We ran HSE06 ΔSCF on r²SCAN geometries on the complex formed by sulfur at a substitutional site and bismuth at a substitutional site in diamond-cubic Ge (at the measured lattice, charge +1, atom: Bi with 3 Ge at 2.69 Å and 1 S at 3.22 Å, part of the defect) (remark: such values missed their lab check, which had only other elements; one k-point can split like atoms by about 0.3 eV; the frozen core may make Bi's shifts too large) and found that its Bi 4f core-level binding energy shift relative to substitutional Bi on the Ge site in charge state +1 is -0.61 eV.